Calculated properties

| crystal | symmetry | case | theory | remark | result |
|---|---|---|---|---|---|
| H abstraction from adsorbed BHOC(CH3)(CHC(CH3)(O)), giving BOC(CH3)(CHC(CH3)(O))* + H*, on Rh(100) | - | - | harmonic transition-state theory on rev-vdW-DF2 | this method missed its lab check on barriers; a bond is so stretched that an adsorbate may be little more than its pieces | log10 of the forward rate constant in s⁻¹ at 200 °C 13.0; log10 of the forward rate constant in s⁻¹ at 300 °C 13.1; log10 of the forward rate constant in s⁻¹ at 400 °C 13.1 |
| alpha-quartz silicon dioxide | P3_221 | F_O–Mg_Si pair, ground-state configuration in each charge state | HSE06 | not checked against measurements | relaxation volume at charge -1, Fermi level at the top of the valence band 19.4 Å³; defect relaxation volume in charge state -1 at E_F = E_CBM 2.6 Å³; linear strain dependence of the formation energy under in-plane biaxial tension on (001), defect charge -1, Fermi level pinned at the valence band edge -87 meV/%; strain derivative of the defect formation energy for uniaxial stress along [100] (tensile strain positive), charge state -1, E_F at the VBM, minimum over defect orientations -62 meV/%; strain coefficient of the formation energy (tension positive) for uniaxial loading along [100] with free lateral relaxation, most positive over orientations, charge -1, Fermi level at E_V -6 meV/% |